Calculations on FePt3Co8 (P2/m) with EAM (force field) yield a shear modulus (Hill average) of 52.81 GPa, a Young's modulus (Hill average) of 145.0 GPa, a Poisson's ratio (Hill average) of 0.373, a longitudinal speed of sound in a polycrystal of 4.476 km/s, a transverse speed of sound in a polycrystal of 2.017 km/s and an elastic Debye temperature of 296.9 K.

With rev-vdW-DF2, we obtain for Xe (xenon) (#225) a shear modulus (Hill average) of 2.00 GPa, a Young's modulus (Hill average) of 4.98 GPa, an energy relative to the hcp structure of 0.05 meV/atom and a Poisson's ratio (Hill average) of 0.245.

With PET-OMAD-S (machine-learned potential), we obtain for Rh3Pt5 (#119) a shear modulus (Hill average) of 105.6 GPa, a Young's modulus (Hill average) of 280.1 GPa, an elastic constant C11 of 379.3 GPa, an elastic constant C12 of 214.3 GPa, an elastic constant C13 of 211.6 GPa and an elastic constant C33 of 377.7 GPa.

With PET-OMat-S (machine-learned potential), we obtain for HfMnIrRh (#216) a shear modulus (Hill average) of 55.94 GPa, a Young's modulus (Hill average) of 151.9 GPa, an elastic constant C11 of 212.3 GPa, an elastic constant C12 of 161.7 GPa, an elastic constant C44 of 94.39 GPa and a Poisson's ratio (Hill average) of 0.358.